Simulation summary

| Formula | System | Functional | Remark | Result |
|---|---|---|---|---|
| non-crystalline Si₃N₄ functionalized with NH₂ at 4.3 groups/nm² and NH at 4.3 groups/nm² | C atom (in a molecule with no bond to the surface; bonded to 3 H and C) of intact adsorbed acetic acid, coverage = 0.86/nm2 | PBEsol ΔSCF on r²SCAN+rVV10 geometries | its lab check passed, but had no case like this; one small patch, and a learned potential made the glass; the surface is metastable, as it has a lower form | core-level C 1s binding energy (from the vacuum level of the adsorbate-free surface, calibrated to one measured line) 289.37 eV |
| SiO₂(101) (α-cristobalite, single SiOH: 4.9 nm⁻²) | C atom (in CH4Al; bonded to 3 H and Al) of the adsorbed product of the step O-AlMe(OiPr)* → O-AlHMe* + Me2C=O (earlier: AlMe2(OiPr) monomer binds at O-H and loses Me as CH4), coverage = 0.61/nm2 | r²SCAN ΔSCF on r²SCAN+rVV10 geometries | its lab check passed, but had no case like this; the product may have lower forms | core-level C 1s binding energy (from the vacuum level of the adsorbate-free surface, calibrated to one measured line) 288.92 eV |
| bare (111)-oriented platinum surface | C atom (bonded to 3 H and N; one of 6 alike) of intact adsorbed HfCp(NMe2)3, coverage = 0.94/nm2 | PBEsol ΔSCF on r²SCAN+rVV10 geometries | its lab check passed, but had no case like this | core-level C 1s binding energy (from the Fermi level, calibrated to one measured line) 285.11 eV |
| bare (110)-oriented tungsten surface | C atom (bonded to H, O and C, and to 2 W of the surface) of intact adsorbed benzaldehyde, coverage = 0.88/nm2 | RPBE ΔSCF on r²SCAN+rVV10 geometries | its lab check passed, but had no case like this | core-level C 1s binding energy (from the Fermi level, calibrated to one measured line) 285.81 eV |